Simulation summary

SrZrSi2O7 in C2, at 300 K by r²SCAN -> median phonon mean free path for heat conduction 9.6 nm, median group speed of heat-conducting phonon modes 3.2 km s⁻¹, median relaxation time of heat-carrying phonons 2.6 ps
InV3O9 in C2/c by HSE -> ε_inf 3.35, optical index n 1.83, linear birefringence 0.034, sub-gap reflectivity R 0.086, optical polarizability 22.8 Å³ per formula unit
TiGe2O6 in C2/c, mobile holes (h⁺) by r²SCAN+SOC -> thermopower at 600 K for a doping level of 1e+18 cm⁻³ 768 μV K⁻¹, thermopower at 600 K for a doping level of 1e+19 cm⁻³ 569 μV K⁻¹, thermopower at 600 K for a doping level of 1e+20 cm⁻³ 372 μV K⁻¹, thermopower at 600 K for a doping level of 1e+21 cm⁻³ 179 μV K⁻¹
HfTiN2 in P4/mmm, T = 300 K by r²SCAN (remark: metallic, and in good metals electrons carry most of the heat; the lattice part leaves out scattering by electrons, so may be too high) -> κ_e (Wiedemann–Franz, 300 K) 31 W/(m·K), lattice thermal conductivity 32 W/(m·K), phonon thermal conductivity of the isotopically pure crystal 35 W/(m·K), lattice thermal conductivity of a polycrystal with 100 nm grains 16 W/(m·K), thermal diffusivity α (lattice only) 11 mm²/s, isochoric heat capacity Cv 3.02 MJ/(m³ K), heat-capacity-weighted anharmonic linewidth-to-frequency ratio in percent 1.7
BaZnV2O7 in P21/c, holes by r²SCAN+SOC (remark: The holes are so heavy that they may hop rather than move in bands, which the calculation assumes) -> thermopower at 300 K for a doping level of 1e+18 cm⁻³ 698 μV K⁻¹, thermopower at 300 K for a doping level of 1e+19 cm⁻³ 500 μV K⁻¹, thermopower at 300 K for a doping level of 1e+20 cm⁻³ 302 μV K⁻¹, thermopower at 300 K for a doping level of 1e+21 cm⁻³ 104 μV K⁻¹
Ba3PtAl10O20 in C2/m, electrons in the conduction band by HSE06+SOC (remark: The electrons are so heavy that they may hop rather than move in bands, which the calculation assumes) -> thermopower at 300 K for a doping level of 1e+18 cm⁻³ -737 μV K⁻¹, thermopower at 300 K for a doping level of 1e+19 cm⁻³ -539 μV K⁻¹, thermopower at 300 K for a doping level of 1e+20 cm⁻³ -339 μV K⁻¹, thermopower at 300 K for a doping level of 1e+21 cm⁻³ -124 μV K⁻¹
AgIn3Se5 in P1 by r²SCAN (remark: signs depend on the cell's orientation) -> second-order non-linear optical coefficient d12 47.3 pm/V, second-order non-linear optical coefficient d14 -40.4 pm/V, second-order non-linear optical coefficient d13 -32.5 pm/V, second-order non-linear optical coefficient d32 -10.2 pm/V, second-order non-linear optical coefficient d31 -9.85 pm/V, second-order non-linear optical coefficient d33 9.17 pm/V
Zr5Al3C in P63/mcm, inner-shell 1s electrons of C atoms, reference: graphite, in space group 194 by r²SCAN -> binding energy relative to the Fermi level 281.74 eV, XPS binding energy shift -2.66 eV, initial-state shift -1.20 eV, core-hole screening contribution to the binding energy shift -1.47 eV